Simulation summary

[PBEsol] Mn₆Co₅Ge in Cmmm: bulk elastic modulus = 205 GPa
[MS-PBEl] In₂S₅ in C2/m: m_e* = 0.34 mₑ
[r2SCAN] Cs₄H₃Br in Pmmm (remark: doubtful): m_e* = 0.63 mₑ
[r2SCAN+SOC] TiRhAs (101̄0) surface in P6̄2m, 5.6 Å thick: electronic density of states near the Fermi level (within about 0.2 eV) = 1.054 states/eV per atom
[PBEsol] AuGaS₂ (010) surface in Cc, 16.8 Å thick: surface energy per unit area = 0.36 J m⁻²
[r2SCAN] Hf₂ZrVS₈ in P2/m, phosphorus at the sulfur position (next to 2 Hf and 1 V), 1/16 substitution (remark: doubtful: it includes the strain energy of another functional's geometry): substitutional energy = 1.94 eV
[OFR2] TaMo in I4/mmm: electronic density of states near the Fermi level (within about 0.4 eV) = 0.673 states/eV per atom
[LDA] PtSeTe in P3̄m1, 2D slab, N = 2 layers: electronic density of states near the Fermi level (within about 0.2 eV) = 0.346 states/eV per atom
[TASK] rutile SnO₂, rhodium at the tin position, 1/16 substitution: net spin magnetisation per cell = 1 Bohr magnetons, highest spin magnetic moment among all atomic sites = 0.679 Bohr magnetons
[HSE06] SiO₂ in Ama2, phosphorus at the oxygen position (site 3 of 3), 1/24 substitution: calculated widest band gap in the vicinity of the Fermi level = 2.900 eV, calculated energy of the lowest unoccupied state relative to the highest occupied state = 2.900 eV, net spin magnetisation per cell = 1 Bohr magnetons, highest spin magnetic moment among all atomic sites = 0.444 Bohr magnetons [expt.: undoped SiO2 (amorphous, fused silica): band gap 8.9 eV]
[r2SCAN] Zr₈Ga₄CN₃ in P3̄m1, neutral nitrogen vacancy (site 1 of 2), 48-atom supercell: electronic density of states near the Fermi level (within about 0.4 eV) = 0.393 states/eV per atom
[CAM-B3LYP] ordered Hf₀.₂₅Ti₀.₇₅O₂ in Immm: calculated widest band gap in the vicinity of the Fermi level = 6.696 eV, calculated energy of the lowest unoccupied state relative to the highest occupied state = 6.696 eV
[HSE06] MgSc₂Pd₄Sn in R3̄m, neutral tin vacancy, 32-atom supercell: electronic density of states near the Fermi level (within about 0.4 eV) = 0.392 states/eV per atom
[HSE06] TiPt₃Si₆ in P3m1, neutral platinum vacancy (site 1 of 3), 30-atom cell, μ_i = μ_i(pure element) (remark: doubtful: it includes the strain energy of another functional's geometry): energy of formation = 2.68 eV
[LDA] BiSb₂GaSe₆ in Cm, 2D slab, layer count 1 (remark: doubtful): electron affinity χ = 5.26 eV
[r2SCAN] ordered TiPtGe₀.₇₅Si₀.₂₅ in Cm, neutral titanium vacancy (site 1 of 4), 36-atom supercell: calculated widest band gap in the vicinity of the Fermi level = 0.686 eV, calculated energy of the lowest unoccupied state relative to the highest occupied state = 0.000 eV
[r2SCAN] BaLaAgO₄ in I4mm: calculated E_g = 0.00 eV
[DD-RSH-CAM] beta-GaS in P63/mmc, Al substituting for Ga, 1 in 16: calculated widest band gap in the vicinity of the Fermi level = 2.672 eV, calculated energy of the lowest unoccupied state relative to the highest occupied state = 2.672 eV [expt.: undoped GaS (P63/mmc): band gap 2.5 eV]
[PBEsol] FeTeO₃F (001) surface in P2₁/c, 18.5 Å thick (remark: not the ground state): magnetization M = 0.81 Bohr magnetons per atom
[PET-OMat-S (machine-learned potential)] Ni₃PdAl₄Pb₄ in P4̄3m: ΔH_f = -0.11 eV per atom
[HISS] PtSn₂ in P2₁/c: electronic density of states near the Fermi level (within about 0.4 eV) = 0.348 states/eV per atom
[r2SCAN] MnRuNiGa in F-43m: electronic density of states near the Fermi level (within about 0.2 eV) = 0.353 states/eV per atom, avg. Fermi velocity v_F = 2.586 10⁵ m/s, spin polarization P close to the Fermi level = 68.50 %, highest spin magnetic moment among all atomic sites = 3.531 Bohr magnetons
[HSE06] Sc₄ZrN₅ (010) surface in Immm, 6.7 Å thick: calculated E_g = 0.00 eV
[HSE06] WNi₇ in P6̄m2, cobalt at the nickel position (site 3 of 3), 1/21 substitution (remark: doubtful: a missing or small moment may come from starting with too little spin, or none): substitutional energy = 0.88 eV
[HSE06] Fe₂CoAl₄ in I4/mmm, indium at the aluminum position, 1/16 substitution: substitutional energy = 1.69 eV
[r2SCAN] Ti₆Ga₂P in P6̄2m, indium at the gallium position, 1/6 substitution: substitutional energy = 1.09 eV
[MS-B86bl] Pt₆PdSn in P4/mmm, neutral tin antisite on the palladium site, 32-atom supercell: electronic density of states near the Fermi level (within about 0.4 eV) = 0.939 states/eV per atom
[rVV10] WSSe in Pmma, neutral selenium vacancy, 24-atom cell, μ_i = μ_i(pure element): energy of formation = 2.83 eV
[HSE06] Mg₃Pd (112̄0) surface in P6₃/mmc, 9.2 Å thick: work function = 3.83 eV
[PBEsol+SOC] Pu₄BiSb₃ in Pm3̄m: electronic density of states near the Fermi level (within about 0.4 eV) = 2.720 states/eV per atom, highest spin magnetic moment among all atomic sites = 4.653 Bohr magnetons, largest orbital moment magnitude on any atom = 3.009 Bohr magnetons, mixing enthalpy with respect to Fm3̄m PuBi and Fm3̄m PuSb = 5.011 meV atom⁻¹
[r2SCAN] Zr₂Ti₂VN₅ in R3̄m: unit-cell parameter a = 3.083 Å, lattice constant c = 37.66 Å
[HSE03] Mn₂CoO₆, iron at the manganese position in a sheet, with 25% iron (remark: not the ground state; doubtful: the cells may be in different spin or electronic states, so their differences needn't come from the stated change): net spin magnetisation per cell = 11 Bohr magnetons